rev-vdW-DF2 with HSE06 band edges run on orthorhombic Ta₃N₅, Ni in an interstitial position (Niᵢ), with the pure elements as reservoirs (remark: a lower state may be missing; not checked against measurements) finished: formation energy with Fermi level in mid gap = 0.45 eV, most stable charge with Fermi level in mid gap = 1 e
hybrid DFT (HSE06) run on cubic SrTiO₃, Zn incorporated on the Sr sublattice (Zn_{Sr}), with the pure elements as reservoirs (remark: not checked against measurements) finished: formation energy with Fermi level in mid gap = 5.03 eV, most stable charge with Fermi level in mid gap = 0.00 e, formation energy with Fermi level at valence band top (charge +2) = 3.38 eV, formation energy with Fermi level at valence band top (charge 0) = 5.03 eV
hybrid DFT (HSE06) run on antiferroelectric PbZrO₃, Gd incorporated on the Zr sublattice (Gd_{Zr}), with the pure elements as reservoirs (remark: a hybrid suits this metal reservoir poorly; the guest's 4f shell is frozen; not checked against measurements) finished: formation energy with Fermi level in mid gap = 1.39 eV, most stable charge with Fermi level in mid gap = -1 e, formation energy with Fermi level at valence band top (charge -1) = 3.34 eV
rev-vdW-DF2 with HSE06 band edges run on α-Si₃N₄, C in an interstitial position (Cᵢ), with the pure elements as reservoirs (remark: a lower state may be missing; not checked against measurements) finished: formation energy with Fermi level in mid gap = 6.09 eV, most stable charge with Fermi level in mid gap = 0.00 e
r2SCAN with HSE06 band edges run on Pb₂ZrTiO₆ (R3m), Y incorporated on the Pb sublattice (Y_{Pb}), on the 3a site with 9 O neighbours at a mean 2.77 Å, with the pure elements as reservoirs (remark: not checked against measurements) finished: formation energy with Fermi level in mid gap = -5.58 eV, most stable charge with Fermi level in mid gap = 1 e
r2SCAN+rVV10 with HSE06 band edges run on cubic AlSb, N incorporated on the Sb sublattice (N_{Sb}), with the pure elements as reservoirs (remark: not checked against measurements) finished: formation energy with Fermi level in mid gap = 0.42 eV, most stable charge with Fermi level in mid gap = 0.00 e
rev-vdW-DF2 with HSE06 band edges run on hexagonal BN, Cl incorporated on the N sublattice (Cl_{N}), with the pure elements as reservoirs (remark: not converged with the cell's size; not checked against measurements) finished: formation energy with Fermi level in mid gap = 6.71 eV, most stable charge with Fermi level in mid gap = 0.00 e
rev-vdW-DF2 with HSE06 band edges run on alpha-Al2O3 (R-3c), Ce on Al's site, with the pure elements as reservoirs (remark: not checked against measurements) finished: formation energy with Fermi level in mid gap = 3.19 eV, most stable charge with Fermi level in mid gap = 1 e